First-principles data

Q: What does the RPA on a reaction (on r2SCAN's orbitals) give for chalcopyrite AgGaTe2?
A: The ΔE_RPA for decomposition releasing Te(s) is 0.47 eV per Te atom.

Q: What does r2SCAN give for the (10-13) face of Zr-Pd-Pb compound ZrPdPb in P63/mmc, no. 194?
A: The surface energy γ is 1.10 J/m2.

Q: What does r2SCAN give for Al2GeS in I-42d, no. 122?
A: The B_0 is 69 GPa.

Q: What does r2SCAN give for scandium cobalt germanide (ScCo4Ge6) in I-42m, no. 121?
A: The B_0 is 148 GPa.

Task: estimate the HSE06 result for barium beryllium nitride (BaBe2N2) in I4/mcm, no. 140.
Answer: calculated band gap 2.32 eV

Task: estimate the r2SCAN result for the Co-Ru compound CoRu3 in P-6m2, no. 187.
Answer: shear modulus G 163 GPa and Young's modulus of elasticity 411 GPa

Q: What does r2SCAN give for the (01-12) face of Mg-Rh-Cu compound Mg2RhCu3 in R-3m, no. 166?
A: The surface energy γ is 1.49 J/m2.

Q: What does r2SCAN give for Ni3(O2)4 in R-3, no. 148?
A: The crystal density is 5.02 g cm⁻³, the cohesive energy E_c is 3.89 eV per atom and the electronic DOS g(E_F) is 0.30 per eV per atom.